At the PBE+D3(BJ) level, S$_2$Se$_4$Sn$_3$ [P3m1] shows a lattice constant a of 3.783 Å, a lattice constant c of 17.82 Å, a density of 5.536 g/cm³ and a mean distance to the nearest neighbour of 2.672 Å. According to PBEsol, MoO$_4$Te [Cmmm] has a lattice constant a of 6.798 Å, a lattice constant b of 6.801 Å, a lattice constant c of 3.292 Å, a density of 6.275 g/cm³ and a mean distance to the nearest neighbour of 2.041 Å. According to PBEsol, SnSi2Ge3 [I-4m2] (+2% biaxial strain in the (001) plane) has a lattice constant a of 4.125 Å, a lattice constant c of 16.91 Å, a density of 4.533 g/cm³, a mean distance to the nearest neighbour of 2.472 Å, a shortest distance from Ge to its first shell of neighbours of 2.443 Å and a longest distance from Ge to its first shell of neighbours of 2.606 Å. According to r²SCAN, O$_5$VW [I4mm] (at 7.5 GPa) has a lattice constant a of 5.069 Å, a lattice constant c of 8.564 Å, a density of 4.751 g/cm³, a mean distance to the nearest neighbour of 1.787 Å, a shortest distance from W to its first shell of neighbours of 1.789 Å and a longest distance from W to its first shell of neighbours of 1.856 Å. According to PBE+D3(BJ), klockmannite CuSe [P63/mmc] (started as P63/mmc) has a lattice constant a of 3.984 Å, a lattice constant c of 17.23 Å, a density of 5.994 g/cm³, a mean distance to the nearest neighbour of 2.360 Å and a shortest distance from Cu to another atom of 2.300 Å. Experiment gives it a = 3.976, c = 17.243 Å (B18) and a density of 6 g/cm³. According to PBEsol, In$_2$N$_4$ScY [P2/m] (+1% uniaxial strain along [100]) has a lattice constant a of 5.646 Å, a lattice constant b of 3.318 Å, a lattice constant c of 5.764 Å, a density of 6.889 g/cm³, a mean distance to the nearest neighbour of 2.304 Å and a shortest distance from Y to its first shell of neighbours of 2.336 Å. According to PBEsol, Al$_3$GaIn$_2$N$_6$ [Cm] (-0.75% biaxial strain in the (001) plane) has a lattice constant a of 11.94 Å, a lattice constant b of 3.221 Å, a lattice constant c of 7.758 Å, a density of 5.345 g/cm³, a mean distance to the nearest neighbour of 1.938 Å and a shortest distance from N to its first shell of neighbours of 1.867 Å. At the PBEsol level, PbCaHfSnO6 [F-43m] shows a lattice constant a of 8.132 Å, a density of 7.910 g/cm³ and a mean distance to the nearest neighbour of 2.201 Å. At the r²SCAN level, K3Sb [P63/mmc] (at 4 GPa) shows a lattice constant a of 5.713 Å, a lattice constant c of 9.987 Å, a density of 2.813 g/cm³, a mean distance to the nearest neighbour of 3.284 Å, a shortest distance from Sb to its first shell of neighbours of 3.298 Å and a longest distance from Sb to its first shell of neighbours of 3.681 Å. When K3Sb (Na3As type, P63/mmc) at ambient pressure is measured, the density is 2.35 g/cm³. When K3Sb (α, P63/mmc) at ambient pressure is measured, a = 6.03, c = 10.69 Å. At the PBE level, As$_2$CaCd$_2$ [P-3m1] (-1.5% biaxial strain in the (0001) plane) shows a lattice constant a of 4.385 Å, a lattice constant c of 7.303 Å, a density of 5.663 g/cm³, a mean distance to the nearest neighbour of 2.781 Å, a shortest distance from As to its first shell of neighbours of 2.712 Å and a longest distance from As to its first shell of neighbours of 3.058 Å. Measurements on unstrained As2CaCd2 (CaAl2Si2 type, P-3m1) find a = 4.391, c = 7.184 Å (X-ray diffraction) and a density of 5.74 g/cm³ (X-ray density, X-ray diffraction). At the r²SCAN level, AsCuSiZr [P4/nmm] shows a lattice constant a of 3.651 Å, a lattice constant c of 9.715 Å, a density of 6.612 g/cm³, a mean distance to the nearest neighbour of 2.588 Å, a shortest distance from Cu to its first shell of neighbours of 2.501 Å and a longest distance from Cu to its first shell of neighbours of 2.581 Å. In the lab, it shows a = 3.674, c = 9.571 Å (AsCuSiZr type). At the PBEsol level, Cu$_4$Ga$_4$IrNi [P4mm] shows a lattice constant a of 3.038 Å, a lattice constant c of 13.90 Å, a density of 10.15 g/cm³, a mean distance to the nearest neighbour of 2.535 Å, a shortest distance from Ga to its first shell of neighbours of 2.496 Å and a longest distance from Ga to its first shell of neighbours of 3.047 Å.